SiH(NMe2)3 adsorbed on β-Si3N4(0001) with 6.0 OH and 6.0 NH per nm², molecular adsorbate, areal density 0.67 nm⁻² by RPBE-D3//r²SCAN+rVV10 (remark: not checked against measurements; the surface is metastable, as it has a lower form) => E_ads (negative for stable adsorption) -0.86 eV
C2H4/α-quartz SiO2(0001), geminal silanol density 9.7 nm⁻², molecular adsorbate, areal density 0.70 nm⁻² by ωB97M-V//r²SCAN+rVV10 (remark: the same calculation in r2SCAN+rVV10 missed its lab check) => E_ads (negative for stable adsorption) -0.24 eV
octafluorocyclobutane adsorbed on bare Cu2O(111), molecular adsorbate, areal density 0.81 nm⁻² by HSE06-D3//r²SCAN+rVV10 (remark: not checked against measurements; the surface is metastable, as it has a lower form) => E_ads (negative for stable adsorption) -0.38 eV
TiCl4 adsorbed on AlN(10-10) carrying a single NH2 on every top-layer Al and a single H on every top-layer N, molecular adsorbate, areal density 1.08 nm⁻² by ωB97M-V//r²SCAN+rVV10 (remark: not checked against measurements) => E_ads (negative for stable adsorption) -1.80 eV
2,2,6,6-tetramethyl-3,5-heptanedione (enol) adsorbed on Si(100)-(2×1), with one OH and one H on each dimer, and every OH on the same side of the row, molecular adsorbate, areal density 0.42 nm⁻² by RPBE-D3//r²SCAN+rVV10 (remark: not checked against measurements) => E_ads (negative for stable adsorption) -0.73 eV
Si(nPr)Cl3 adsorbed on bare Mo(110), coverage 0.89 per nm², intact by rev-vdW-DF2 (remark: the same calculation in r2SCAN+rVV10 missed its lab check; at best metastable, as a reacted form is lower in r2SCAN+rVV10) => E_ads (negative for stable adsorption) -0.89 eV
InMe3 adsorbed on fluorinated α-Al2O3(0001), with 15.3 bridging F per nm², coverage 0.73 per nm², intact by HSE06-D3//r²SCAN+rVV10 (remark: not checked against measurements) => E_ads (negative for stable adsorption) -0.57 eV
atomic Cl adsorbed on Si-terminated tetragonal WSi2(112) precovered with 14.5 Si per nm², 1.24 nm² cell by r²SCAN+rVV10//rev-vdW-DF2 (remark: the same calculation in rev-vdW-DF2 missed its lab check on clean surfaces; the surface itself rearranges; the search may have missed a lower arrangement of the layer) => adsorption energy (negative values indicate binding) -3.91 eV, coverage-induced change in adsorption energy from the clean surface (positive if weaker) 0.02 eV